As2 Ge1 Sc4 Te4 (#10); HSE06; calculated energy gap: 0.0 eV